Calculated properties

monolayer PtSe2 on a polar monolayer of α-In2Se3-type In2Te3, 2×2 on √3×√3 cells, rotated by 30°, the polar layer strained to fit, the polar layer's dipole away from PtSe2, which lies on its sixfold side / rev-vdW-DF2 (remark: not checked against measurements) / CBO (PtSe₂ CBM minus polar-layer CBM) 0.556 eV / conduction band edge E_c of PtSe₂ with respect to the vacuum level beneath the polar layer -3.606 eV
ZnO, H–Sn defect pair (Hᵢ–Sn(Zn)), net spin 1 μB at charge +2 and 0 μB at charge +1 / HSE06 (remark: one charge is never the lowest (negative U); the pair isn't bound at some charges; such barriers missed their lab check, and real ones can be far lower) / classical e⁻ capture barrier (CCD curve crossing, q_initial = +2) 0.21 eV / Marcus activation energy for electron capture by the defect in charge state +2 0.17 eV / classical hole-capture energy barrier from the crossing of the configuration-coordinate curves, initial charge +1 0.00 eV / Marcus barrier height for hole trapping at the defect with charge +1 0.00 eV
an O vacancy with added S near the interface of amorphous HfO2 on amorphous InGaZnO4, 0.0 Å into the amorphous HfO2 from interface 1 / r²SCAN (remark: one site in one model; includes a wider rearrangement of the stack; a lower structure may be missing; the defect moves or rebonds away from this site; not checked against measurements) / energy gain on capture of a free S atom (positive if bound), Fermi level at the a-InGaZnO₄ valence band maximum 8.20 eV / dissociation energy for release of a free S atom, E_F at midgap of a-InGaZnO₄ 5.18 eV
Al_5 on hydroxylated monoclinic HfO₂(1̄11) (2.3 terminal, 2.3 bridging OH per nm²), lowest form found, unreacted with the surface / PBEsol (remark: the same calculation in r2SCAN+rVV10 missed its lab check; rests on an intact structure that is metastable against reacting with the surface) / E_frag (3 + 2 atoms, fragments adsorbed) 1.38 eV